ordered Sr1.5Ca0.5Li (P4/mmm, No. 123)
functional: r2SCAN meta-GGA
phonon-limited resistivity at 300 K: 15.4 μΩ cm

Sc2N (R-3m, No. 166)
functional: r2SCAN meta-GGA
phonon-limited resistivity at 300 K: 32.9 μΩ cm

beta-WP2
functional: r2SCAN meta-GGA
phonon-limited resistivity at 300 K: 33.7 μΩ cm

Ca2Pd2In (Immm, No. 71), on the lattice of Ca2Pd2Ag
functional: DFT (PBEsol)
phonon-limited resistivity at 300 K: 12.4 μΩ cm